Simulation summary

When the silver manganese neptunium sulfide Ag2Mn2NpS6 [C2/m] is calculated with DFT-r2SCAN, the Mn–S nearest-neighbor distance is 2.40 Å, the Ag–S nearest-neighbor distance is 2.51 Å and the Np–S nearest-neighbor distance is 2.66 Å.
When the cesium rubidium neptunium bromide CsRbNpBr6 [P-31c] is calculated with r2SCAN+rVV10 shifted to the HSE06 gap, the refractive index for 589 nm light polarised normal to the c axis is 1.79 and the refractive index n_c at 589 nm is 1.77.
When C2H10CeCl3O3 [P-1] is calculated with r2SCAN+rVV10, the H–O nearest-neighbor distance is 0.98 Å, the H–C nearest-neighbor distance is 1.09 Å, the H–Cl nearest-neighbor distance is 2.14 Å and the Ce–O nearest-neighbor distance is 2.46 Å.
When the osmium fluoride OsF6 [Pnma] is calculated with r2SCAN+rVV10, the Os 5d PDOS per atom integrated over occupied states is 4.7, the centroid of the occupied Os 5d PDOS (E_VBM = 0) is -5.70 eV, the F 2p PDOS per atom integrated over occupied states is 5.4 and the centroid of the occupied F 2p PDOS (E_VBM = 0) is -4.18 eV.
We ran r2SCAN+U shifted to the HSE06 gap on the silver cobalt oxide AgCoO2 [P63/mmc] and found that its n_∞ is 2.67, its electronic contribution to the dielectric constant is 7.14, its refractive index at 589 nm is 2.86, its double refraction at long wavelengths is 0.126, its birefringence at 589 nm is 0.149 and its V_d is 11.
When the lithium mercury protactinium chloride LiHgPaCl6 [P-31c] is calculated with DFT-HSE06, the calculated band gap E_g is 2.02 eV.
When the nickel tin selenide NiSnSe4 [C2/m] is calculated with r2SCAN+rVV10, the imaginary part of the interband dielectric function at 3 eV is 9.4 and the imaginary part of the interband dielectric function at 5 eV is 5.7.
When the cesium lithium lanthanum iodide CsLi2LaI6 [R-3] is calculated with r2SCAN+rVV10, the asymmetry parameter η of the La EFG tensor is 0.00, the absolute value of eQV_zz/h at the lanthanum nucleus is 9.13 MHz, the highest nuclear quadrupole resonance frequency of lanthanum is 1.96 MHz, the EFG V_zz (I) is 4.78 ×10²¹ V/m², the asymmetry parameter η of the I EFG tensor is 0.20 and the absolute value of eQV_zz/h at the iodine nucleus is 79.5 MHz.
When Ba2SrPd2 [Immm] is calculated with DFT-r2SCAN, the imaginary part of the interband dielectric function at 0.5 eV is 39, the imaginary part of the interband dielectric function at 0.75 eV is 20, the imaginary part of the interband dielectric function at 1 eV is 17, the imaginary part of the interband dielectric function at 1.25 eV is 18, the imaginary part of the interband dielectric function at 1.5 eV is 15 and the imaginary part of the interband dielectric function at 2 eV is 9.9.
We ran DFT-r2SCAN on GeO2 [I-42d] and found that its absolute value of eQV_zz/h at the oxygen nucleus is 7.46 MHz and its highest nuclear quadrupole resonance frequency of oxygen is 2.12 MHz.
When intermetallic Rh2In9 [P21/c] is calculated with DFT-r2SCAN, the mean Bader atomic volume of rhodium is 20.5 Å³ and the mean Bader atomic volume of indium is 22.2 Å³.
We ran DFT-r2SCAN on the yttrium gallium selenide Y3GaSe2 [Immm] and found that its V/N is 24.7 Å3/atom.
When LuWO4Cl [P-1] is calculated with DFT-r2SCAN, the electron mass 23° off the [1−1−1] direction is 1.1 m_e, the effective electron mass at 21° to the ab-plane normal is 1.9 m_e and the electron effective mass in a direction tilted 21 degrees from the a axis is 2.8 m_e.
When the thallium cerium copper fluoride TlCeCu2F8 [I422] is calculated with r2SCAN+U, the EFG V_zz (F) is 9.21 ×10²¹ V/m² and the asymmetry parameter η of the F EFG tensor is 0.38.
We ran r2SCAN+rVV10 on C12H16Br2MnN8 [C2/c] and found that its formation energy per atom is -0.11 eV per atom.
When the lanthanum cobalt oxide La4CoO8 [C2/c] is calculated with r2SCAN+U, the K_0 is 114 GPa.